the reaction CH3CH2CHCH2* → CH3CHCHCH2* + H* on Ru(10-15) by harmonic transition-state theory on r²SCAN+rVV10//rev-vdW-DF2 (remark: the same calculation in rev-vdW-DF2 missed its lab check on barriers) → log10 of the forward rate coefficient in s⁻¹ at 200 °C 12.2, log10 of the forward rate coefficient in s⁻¹ at 300 °C 12.4, log10 of the forward rate coefficient in s⁻¹ at 400 °C 12.6, log10(k_rev/s⁻¹) at 300 °C, per site at unit coverages 5.8, log10 γ at 300 °C, γ = reaction probability per gas-surface collision 0.0